* HfTi3Mn2 (P4/mmm): r2SCAN meta-GGA density of states N(E) averaged over approximately E_F ± 0.2 eV 1.036 states/eV per atom
* TiNi2Al5 (100) (I4/mmm), 3.9 Å thick: r2SCAN meta-GGA density of states N(E) averaged over approximately E_F ± 0.2 eV 0.794 states/eV per atom
* CuIrS2 (11-20) (R-3m), 3.6 Å thick: HSE06 hybrid DFT WF 5.00 eV
* HfTiNi2 (R-3m), (11-20) surface, 4.1 Å film: PET-OMat-S (machine-learned potential) surface energy 1.68 J m⁻²
* MnFe2Pt2Ni (110) (P4/mmm), 3.8 Å thick: vdW-DF2 (remark: not the ground state; doubtful: it includes the strain energy of another functional's geometry) surface energy 1.43 J m⁻²
* RbSbO2 (001) (C2/c), 4.7 Å thick: HSE12s+SOC calculated E_g^dir 3.743 eV
* BaPdAs (11-20) (P-6m2), 8.6 Å thick: HSE06 hybrid DFT (remark: doubtful: it includes the strain energy of another functional's geometry) surface energy 0.80 J m⁻²
* Cu2In (Cmcm), (001) surface, 10.7 Å film: r2SCAN+D4 (remark: doubtful) WF 4.54 eV
* Sc4TeSe3 (Pmmm), neutral Sc vacancy (site 1 of 3), 32-atom cell: DFT (PBEsol) density of states N(E) averaged over approximately E_F ± 0.4 eV 0.569 states/eV per atom
* YPt5Al2 (I4/mmm), (100) surface, 4.1 Å film: HSE06 hybrid DFT WF 4.33 eV
* TaIrSi (Pnma), Mo on the Ta site, 1 in every 8 substituted: TM (remark: doubtful: it includes the strain energy of another functional's geometry) ΔE_sub 0.90 eV
* MgZnSi2O6 (001) (C2/c), 5.0 Å thick: HSE06 hybrid DFT calculated energy gap 4.55 eV